DFT results

According to HISS, Zn on Hf's site near the interface of amorphous HfO2 on amorphous In3GaZn2O8 (2.0 Å into the amorphous HfO2 from interface 1, at a site bonded to 8 O) (remark: one site in one model; shallow levels aren't counted; includes a wider rearrangement of the stack) has a stable defect charge at EF − EV = 0, with EV that of a-In₃GaZn₂O₈ of 2 e and a stable charge state at the CBM of amorphous In₃GaZn₂O₈ of -2 e.

According to HISS, O interstitial near the amorphous Al₂O₃/amorphous In₃GaZn₂O₈ interface (2.8 Å into the amorphous In3GaZn2O8 from interface 1, bonded to 1 In + 1 O + 1 Zn at charge +2, bonded to 1 Al + 2 In + 1 Zn at charge -2) (remark: one site in one model; shallow levels aren't counted; its depth differs with its charge) has a stable defect charge at EF − EV = 0, with EV that of a-In₃GaZn₂O₈ of 2 e and a stable charge state at the CBM of amorphous In₃GaZn₂O₈ of -2 e.